When AgI$_{4}$ (P1) is calculated with r2SCAN+rVV10 shifted to the HSE06 gap, the direct optical absorption coefficient α at λ = 589 nm is 3.6 per μm. When amorphous Fe77B12Co11 is calculated with r2SCAN (remark: a learned potential made the glass), the Young's modulus of elasticity is 145.506 GPa. When Ho$_{5}$O$_{12}$V$_{2}$ (P$\bar{1}$) is calculated with r2SCAN+U shifted to the HSE06 gap (remark: 4f levels left out), the direct optical absorption coefficient α at λ = 589 nm is 0.0083 per μm. When CuTe/c-BN(110) is calculated with r2SCAN, the interface energy per unit area is 3.30 J/m2. We ran r2SCAN with HSE06 band edges on the point defect Mg$_{Sc}$ in Ag$_{2}$InO$_{4}$Sc (P$\bar{3}$m1) (reservoirs: phases into which the host would decompose) (remark: further charges may be stable) and found that its energy of defect formation with the Fermi level at the gap centre is 0.63 eV. We ran r2SCAN+rVV10 on CrF$_{2}$O$_{2}$ (C2/m) and found that its mean Bader charge on chromium atoms is 1.99 e, its mean Bader charge on oxygen atoms is -0.32 e and its mean Bader charge on fluorine atoms is -0.68 e. We ran HSE06 + spin-orbit coupling on Ca$_{3}$N$_{2}$ (R$\bar{3}$c) and found that its undoped conductivity σ divided by scattering time τ at 900 K is 0.00041 ×10¹⁸ per Ω m s. We ran r2SCAN on recoil-free γ-ray resonance absorption by gold-197 in Ag$_{4}$AuPt (P4/mmm) and found that its Au quadrupole splitting is 0.65 mm/s, its V$_{zz}$(Au) is 6.12 ×10²¹ V/m² and its asymmetry parameter η of the Au EFG tensor is 0.00. When the 197Au Mössbauer spectrum of Sr2NiAu (Amm2) is calculated with r2SCAN, the Au quadrupole splitting is 2.08 mm/s, the V$_{zz}$(Au) is 17.7 ×10²¹ V/m² and the asymmetry parameter η of the Au EFG tensor is 0.83. When AgAsSnTe$_{3}$ (P2$_{1}$/m) is calculated with HSE06 + spin-orbit coupling, the S (undoped, 600 K) is -102 μV/K and the S (undoped, 900 K) is -102 μV/K. We ran r2SCAN + spin-orbit coupling on Fe$_{2}$Ni$_{9}$Zn (P4/mmm) and found that its anisotropy constant K is -0.27 MJ/m³. When CoCu$_{2}$Pt$_{8}$ (C2/m) is calculated with r2SCAN + spin-orbit coupling, the anisotropy constant K is 0.10 MJ/m³ and the magnetic anisotropy ΔE is 0.099 meV per magnetic atom.